Computed values

CaCo3Ti4O12 [Im-3] | r2SCAN+U (remark: the magnetic order is undecided) | net magnetic moment 0.45 μB per atom
Mg3NiV4P16O48 [P2] | r2SCAN+U | formation energy -2.51 eV per atom